Within DFT-r2SCAN, HfZrPdN (Cmcm) is found to have a lowest intraband plasma frequency over all polarization directions of 3.27 eV, a max. eigenvalue of the ωp tensor of 4.49 eV, an electron mean free path–resistivity product λρ_0 of 12.4 10⁻¹⁶ Ω m², a resistivity–mean free path product along the most favorable axis of 9.7 10⁻¹⁶ Ω m², a resistivity × electron MFP, worst axis of 15.1 10⁻¹⁶ Ω m² and a vF (rms) of 3.18 10⁵ m/s. Within r²SCAN+D4, ordered HgI0.5Cl0.5 (I4mm) is found to have a net magnetic moment μ of 0.00 μB/atom. Within DFT-r2SCAN, Y3Pt4 (R-3) is found to have a vF (rms) of 4.27 10⁵ m/s. LuMgCd (P-6m2) was studied in r²SCAN+rVV10, where its net magnetic moment μ equals 0.00 μB/atom.